Calculated properties

| Formula | Space group | Case | Method | Static dielectric constant |
|---|---|---|---|---|
| Mg2Zn2S3Se | P3m1 | - | GGA-PBEsol | 8 |
| MgZn2O3 | P3m1 | -1.2% uniaxial strain along [11-20] | r²SCAN | 8 |